First-principles data

Compound & Space group & Case & Theory & Remark & Surface energy γ [J/m2] \\
\hline
Ti5Si3 & P63/mcm & (10-11) surface & r2SCAN & - & 2.36 \\
monoclinic VSn$_5$Mg$_5$LiN$_{12}$ (011) & Pc & - & r2SCAN & may be polar & 1.71 \\
CdNiO3 & R-3 & (11-20) surface, no spin & r²SCAN+U & may be polar & 1.34 \\
monoclinic AlMnCaF$_7$ (10$\bar{1}$) & P2/m & - & r²SCAN+U & - & 0.59 \\
rhombohedral FeMgLuO$_4$ (10$\bar{1}$4) & R3m & - & r²SCAN+U & - & 1.47 \\
orthorhombic NiTiP (210) & Pnma & no spin & r2SCAN & - & 1.63 \\
Cu3Ge & I4/mmm & (112) surface & r2SCAN & - & 0.97 \\
tetragonal Ga$_4$Au$_4$Cs (110) & I4/m & - & r2SCAN & - & 0.58 \\
tungsten aluminum boride MAB phase (010) & - & - & PBEsol & - & 2.11 \\
Na2HfO3 & C2/m & (10-1) surface & r2SCAN & - & 0.86 \\
monoclinic Sn$_2$Zn$_2$As$_3$P (001) & C2 & - & r²SCAN+rVV10 & - & 0.81 \\
hexagonal MoV$_2$C$_3$ (10$\bar{1}$1) & P$\bar{6}$m2 & - & r2SCAN & - & 2.38 \\
Ta3SiC & Cmcm & (131) surface & r2SCAN & - & 2.46 \\
orthorhombic AlCu$_6$Si (012) & Pmm2 & - & r2SCAN & - & 1.52 \\
tetragonal V$_2$NbSi (102) & P4$_2$/mmc & - & r2SCAN & - & 2.18 \\
rhombohedral rubidium tantalate (11$\bar{2}$0) & R3m & - & r2SCAN & - & 0.95 \\
cubic Ti$_4$CdBa$_3$O$_{12}$ (310) & Im$\bar{3}$m & - & r2SCAN & - & 1.03 \\
tetragonal BiLiTe$_2$ (112) & I4$_1$/amd & - & r²SCAN+rVV10 & - & 0.37 \\
rhombohedral Zn$_3$Rh$_8$Si$_5$ (12$\bar{3}$2) & R3 & - & r2SCAN & - & 1.69 \\
Hf5Ge3N & P63/mcm & (10-10) surface & r2SCAN & - & 1.92 \\
monoclinic AlGaTlI$_3$ (013) & P2$_1$/m & - & r²SCAN+rVV10 & - & 0.21 \\
orthorhombic ordered SnSe$_{0.5}$S$_{0.5}$ (012) & Pmc2$_1$ & - & r²SCAN+rVV10 & - & 0.38 \\
tetragonal TlZn$_{10}$Hg (210) & I4$_1$/amd & - & PBEsol & - & 0.68 \\
Li4ZnGa2 & R3m & (20-25) surface & r2SCAN & - & 0.79 \\
hexagonal InZn$_2$ (0001) & P6$_3$/mmc & - & r2SCAN & - & 0.36 \\
Nb2FeOsSb2 & P-4m2 & (001) surface, no spin & r2SCAN & - & 2.35 \\
tetragonal Sn$_2$KBr$_5$ (112) & I4/mcm & - & r²SCAN+rVV10 & - & 0.23 \\
cubic TcVTi$_2$ (210) & Fm$\bar{3}$m & - & r2SCAN & - & 2.50 \\
monoclinic Ni$_2$CaO$_4$ (100) & P2$_1$/m & - & r2SCAN & may be polar & 1.18 \\
tetragonal Al$_2$HgSiSb$_4$ (001) & I$\bar{4}$2m & - & r2SCAN & may be polar & 0.62 \\
rhombohedral CuNdCsTe$_3$ (01$\bar{1}$8) & R3m & - & r²SCAN+rVV10 & - & 0.36 \\
hexagonal InTi$_2$P (10$\bar{1}$2) & P6$_3$/mmc & - & r2SCAN & - & 1.36 \\